Simulation summary

Measurements on undoped SrSnO3 (Pnma) find a band gap of 4.16 eV. With HSE06, we obtain for Al substituting for Sn in orthorhombic SrSnO3 (Pnma) (1 in 8) a calculated maximum gap around the Fermi energy of 3.003 eV, a calculated HOMO-LUMO gap of 0.513 eV, a total spin moment per cell of 1 μB and a largest local magnetic moment (spin contribution) of 0.216 μB.
Calculations on a sheet of Ta2Te3 with MS-PBEl yield an E_vac − E_F of 4.33 eV.
Calculations on a two-dimensional crystal of Ga₆Te₃SeS₂ (Cm) (1 layer thick) with r2SCAN+rVV10+SOC (remark: doubtful) yield an EA of 3.49 eV.
Calculations on V₅Mo₇ (C2/m) with PET-OMAD-S (machine-learned potential) (remark: without LO-TO splitting) yield a highest-frequency Γ mode without LO–TO splitting of 296 1/cm.
Calculations on the (100) facet of BaSrRhO₃ (C2/m) (t_film = 6.5 Å) with HSE06 yield an average DOS within approximately ±0.2 eV of the Fermi level of 0.287 states/eV per atom.
Calculations on TiNb₂Mo₅ (I4/mmm) with WC yield an enthalpy of formation of -0.11 eV atom⁻¹.
With r2SCAN+rVV10, we obtain for a Co substitutional on Li (Co(Li)) in ferroelectric lithium tantalate (1 of 8 replaced) a total spin moment per cell of 2 μB and a largest local magnetic moment (spin contribution) of 2.012 μB.
Calculations on a Mo substitutional on Zn (Mo(Zn)) in ZnN₆ (C2) (with 12.5% molybdenum) with DD-r2SCANH (remark: doubtful: differences from other cells or methods may come from unequal k-meshes, smearings or other settings) yield a largest local magnetic moment (spin contribution) of 1.418 μB.
Calculations on a Mo substitutional on Fe (Mo(Fe)) in MnFe₃Si₄ (R3) (1 of 12 replaced) with BEEF-vdW yield an average DOS within approximately ±0.4 eV of the Fermi level of 0.817 states/eV per atom, a spin polarisation of the electronic states near the Fermi level of -2.28 %, a total spin moment per cell of 0.801 μB and a largest local magnetic moment (spin contribution) of 0.325 μB.
With PBEsol, we obtain for Nb₄NiPdS₈ (P-1) an enthalpy of formation of -0.99 eV atom⁻¹.
Calculations on Li substituting for Zn in Sc4AuZnGa2 (R-3m) (1 in 4) with r2SCAN yield an energy of substitution of 0.38 eV.
With r2SCAN+rVV10, we obtain for a N substitutional on O (N(O)) (3-fold site) in La₂PbSnO₆ (R3) (1 of 24 replaced) an energy of substitution of 4.69 eV.
Calculations on CsPbIBr2 (Cmc21) with PET-OMAD-S (machine-learned potential) yield a bulk modulus B_0 of 15 GPa.
Calculations on the (010) facet of K₂HgCl₄ (C2/m) (t_film = 6.2 Å) with r2SCAN yield an ionisation energy of 5.88 eV.
Calculations on the (100) facet of PtAg₂ (P2/m) (t_film = 6.9 Å) with HISS yield an average DOS within approximately ±0.2 eV of the Fermi level of 0.344 states/eV per atom.
Calculations on K2MoOF5 (I4mm) with r2SCAN yield a largest local magnetic moment (spin contribution) of 0.893 μB.
Calculations on the (010) surface of WSi2C3 (Imm2) (9.6 Å film) with BLYP (remark: doubtful: it includes the strain energy of another functional's geometry) yield a surface formation energy of 1.43 J m⁻².
Calculations on Mg₂FePd₉ (P4/mmm) with r2SCAN yield a cell length a of 3.905 Å and a c lattice constant of 11.73 Å.
Calculations on neutral H in an interstitial position (Hᵢ) in NaAg₂BiBr₆ (R3) (30-atom simulation cell, with respect to the elemental phases) with MACE-MPA-0 (machine-learned potential) yield a ΔE_f of 1.16 eV.
With HSEsol, we obtain for a N substitutional on O (N(O)) (site 3 of 3) in monoclinic double perovskite MgLa₂HfO₆ (with 4.17% nitrogen) a calculated maximum gap around the Fermi energy of 3.068 eV, a calculated HOMO-LUMO gap of 2.191 eV, a total spin moment per cell of 1 μB and a largest local magnetic moment (spin contribution) of 0.536 μB.
With MACE-MPA-0+D3(BJ) (machine-learned potential), we obtain for Li₂Ga₂SeTe₃ (C2) a Debye temperature Θ_D from the average sound velocity of 189.2 K.
With r2SCAN, we obtain for the (101) facet of Ag₂In₂Sn (P4/mbm) (t_film = 7.6 Å) an average nearest-neighbor distance of 2.847 Å, a film thickness (nucleus to nucleus) of 7.026 Å and a shortest interatomic distance d_min of 2.785 Å.
Calculations on neutral H in an interstitial position (Hᵢ) in Ca₂AgIn₅ (I4/mmm) (calculated in a cell of 32 atoms) with rev-vdW-DF2 yield an average DOS within approximately ±0.4 eV of the Fermi level of 0.447 states/eV per atom.
Calculations on a P substitutional on Sn (P(Sn)) in In₂SnTe (I-42d) (1 of 8 replaced) with TASK yield a calculated maximum gap around the Fermi energy of 0.255 eV and a calculated HOMO-LUMO gap of 0.000 eV.